First-principles data

Compound; Symmetry; Case; Theory; Result; expt.
niobium vanadium carbide NbV2C2; #166; -; DFT-r2SCAN; "volumetric mass density 6.53 g/cc; E_hull (compound itself excluded from the hull) 59 meV/atom; E_coh per atom 6.76 eV atom⁻¹; density of states at the Fermi energy 0.49 per eV per atom"; -
Zr3C2N; #164; -; DFT-r2SCAN; "volumetric mass density 6.76 g/cc; E_hull (compound itself excluded from the hull) 2 meV/atom; E_coh per atom 7.54 eV atom⁻¹; density of states at the Fermi energy 0.17 per eV per atom"; -
manganese aluminum silicide Mn6AlSi; #12; -; DFT-r2SCAN; "volumetric mass density 6.02 g/cc; E_hull (compound itself excluded from the hull) 31 meV/atom; E_coh per atom 3.66 eV atom⁻¹; density of states at the Fermi energy 0.51 per eV per atom"; -
intermetallic Ac3Cu; #62; -; DFT-r2SCAN; "volumetric mass density 8.25 g/cc; E_hull (compound itself excluded from the hull) 23 meV/atom; E_coh per atom 3.68 eV atom⁻¹"; -
Sr6CdHf(BO3)6; #148; -; DFT-r2SCAN; "volumetric mass density 4.83 g/cc; E_hull (compound itself excluded from the hull) -2 meV/atom; E_coh per atom 6.33 eV atom⁻¹"; -
CaAl2Si2-type BaMg2As2; P-3m1; -; r2SCAN+rVV10; "volumetric mass density 4.18 g/cc; E_hull (compound itself excluded from the hull) -126 meV/atom; E_coh per atom 3.55 eV atom⁻¹"; -
zirconium iron phosphide ZrFeP; #62; -; vdW-DF-cx; "volumetric mass density 7.21 g/cc; E_hull (compound itself excluded from the hull) -135 meV/atom; density of states at the Fermi energy 0.78 per eV per atom"; -
tantalum niobium telluride TaNb2Te6; #12; -; r2SCAN+rVV10; "volumetric mass density 7.85 g/cc; E_hull (compound itself excluded from the hull) 10 meV/atom; E_coh per atom 4.60 eV atom⁻¹; density of states at the Fermi energy 0.35 per eV per atom"; -
palladium lead silicide Pd16PbSi15; #8; -; DFT-r2SCAN; "volumetric mass density 7.96 g/cc; E_hull (compound itself excluded from the hull) 43 meV/atom; E_coh per atom 4.80 eV atom⁻¹; density of states at the Fermi energy 0.26 per eV per atom"; -
CrB-type ScGa; -; non-spin-polarized; r2SCAN+rVV10; "volumetric mass density 4.83 g/cc; E_coh per atom 4.31 eV atom⁻¹; density of states at the Fermi energy 0.808 per eV per atom"; -
intermetallic Gd6Zn23; #225; -; r2SCAN+rVV10; "volumetric mass density 8.20 g/cc; E_hull (compound itself excluded from the hull) 18 meV/atom; E_coh per atom 2.56 eV atom⁻¹; density of states at the Fermi energy 0.37 per eV per atom"; -
Sc12Ni6Al; Im-3; -; r2SCAN+rVV10; "volumetric mass density 4.25 g/cc; E_hull (compound itself excluded from the hull) 24 meV/atom; E_coh per atom 4.76 eV atom⁻¹; density of states at the Fermi energy 0.89 per eV per atom"; -
Bi2AsS; #166; -; r2SCAN+rVV10; "volumetric mass density 8.45 g/cc; E_hull (compound itself excluded from the hull) 130 meV/atom; E_coh per atom 2.89 eV atom⁻¹; density of states at the Fermi energy 0.46 per eV per atom"; -
Zr3Ga; Pm-3m; -; DFT-PBEsol; "volumetric mass density 7.21 g/cc; density of states at the Fermi energy 0.61 per eV per atom"; -
L12 MgAg3; Pm-3m; -; DFT-r2SCAN; "volumetric mass density 8.27 g/cc; E_hull (compound itself excluded from the hull) 5 meV/atom; E_coh per atom 2.70 eV atom⁻¹; density of states at the Fermi energy 0.28 per eV per atom"; -
aluminum tungsten chloride AlWCl8; #63; -; DFT-r2SCAN; "volumetric mass density 2.86 g/cc; E_hull (compound itself excluded from the hull) 13 meV/atom; E_coh per atom 3.53 eV atom⁻¹"; -
rock-salt rhodium mononitride; -; -; DFT-r2SCAN; "volumetric mass density 9.72 g/cc; E_coh per atom 4.33 eV atom⁻¹; density of states at the Fermi energy 1.249 per eV per atom"; -
RbZnPO4; P21; -; DFT-r2SCAN; "volumetric mass density 3.81 g/cc; E_hull (compound itself excluded from the hull) -64 meV/atom; E_coh per atom 4.72 eV atom⁻¹"; -
intermetallic PaMgPt2; #225; -; DFT-r2SCAN; "volumetric mass density 13.80 g/cc; E_hull (compound itself excluded from the hull) 56 meV/atom; E_coh per atom 5.77 eV atom⁻¹; density of states at the Fermi energy 0.70 per eV per atom"; -
barium lanthanum bismuth oxide Ba2LaBiO6; #12; -; DFT-r2SCAN; "volumetric mass density 7.00 g/cc; E_hull (compound itself excluded from the hull) -65 meV/atom; E_coh per atom 5.33 eV atom⁻¹"; -
Nd2Ru2O7; Fd-3m; no spin; DFT-r2SCAN; "volumetric mass density 7.23 g/cc; density of states at the Fermi energy 0.833 per eV per atom"; -
Pr5PdSb2; Pnma; -; r2SCAN+rVV10; "volumetric mass density 7.25 g/cc; E_hull (compound itself excluded from the hull) 18 meV/atom; density of states at the Fermi energy 0.84 per eV per atom"; -
europium mercury oxide Eu3HgO; #221; -; r2SCAN+rVV10; "volumetric mass density 9.12 g/cc; E_hull (compound itself excluded from the hull) 11 meV/atom; E_coh per atom 3.66 eV atom⁻¹; density of states at the Fermi energy 1.26 per eV per atom"; -
In2(CN2)3; #167; -; DFT-r2SCAN; "volumetric mass density 3.75 g/cc; E_hull (compound itself excluded from the hull) -2 meV/atom; E_coh per atom 5.16 eV atom⁻¹"; -
antiperovskite Sc3AlC; -; -; r2SCAN+rVV10; "volumetric mass density 3.18 g/cc; E_hull (compound itself excluded from the hull) -144 meV/atom; E_coh per atom 5.52 eV atom⁻¹; density of states at the Fermi energy 0.09 per eV per atom"; -
Zr3GaN; Cmcm; -; DFT-r2SCAN; "volumetric mass density 6.92 g/cc; E_hull (compound itself excluded from the hull) -61 meV/atom; E_coh per atom 6.13 eV atom⁻¹; density of states at the Fermi energy 0.52 per eV per atom"; -
Li2Ba5W3O15; P63mc; -; DFT-r2SCAN; "volumetric mass density 7.23 g/cc; E_hull (compound itself excluded from the hull) -16 meV/atom; E_coh per atom 6.05 eV atom⁻¹"; -
B1 zirconium nitride; -; non-spin-polarized; DFT-r2SCAN; "volumetric mass density 7.25 g/cc; E_coh per atom 7.17 eV atom⁻¹; density of states at the Fermi energy 0.326 per eV per atom"; "ZrN (Fm-3m): density = 7290 kg/m³, or 7.29 g/cm³ (theoretical pore-free density); ZrN (NaCl type, Fm-3m): cohesive energy = 7.52 eV per atom"
bismuth indium gallium sulfide BiIn2GaS6; #11; -; r2SCAN+rVV10; "volumetric mass density 4.99 g/cc; E_hull (compound itself excluded from the hull) -3 meV/atom; E_coh per atom 3.65 eV atom⁻¹"; -
θ-CuGa2; P4/mmm; -; DFT-r2SCAN; "volumetric mass density 7.40 g/cc; E_hull (compound itself excluded from the hull) 20 meV/atom; E_coh per atom 3.27 eV atom⁻¹; density of states at the Fermi energy 0.23 per eV per atom"; -
Bi4Sb3S; #6; -; r2SCAN+rVV10; "volumetric mass density 8.17 g/cc; E_hull (compound itself excluded from the hull) 94 meV/atom; E_coh per atom 2.69 eV atom⁻¹; density of states at the Fermi energy 0.37 per eV per atom"; -
GaBP2; I-42d; -; DFT-r2SCAN; "volumetric mass density 3.83 g/cc; E_hull (compound itself excluded from the hull) 131 meV/atom; E_coh per atom 4.32 eV atom⁻¹"; -